monoclinic BiNbO₄ (space group P2₁) by SCAN => net magnetization 0.00 μB/atom
tetragonal CoNbF₆ (space group I4/m) by r2SCAN+U => net magnetization 0.00 μB/atom
monoclinic KCaGd₂Y₃O₅Cl₆ (space group Cm) by HSE06 => net magnetization 0.00 μB/atom
trigonal BPSe₃ (space group P3̄) by r2SCAN+rVV10 => net magnetization 0.00 μB/atom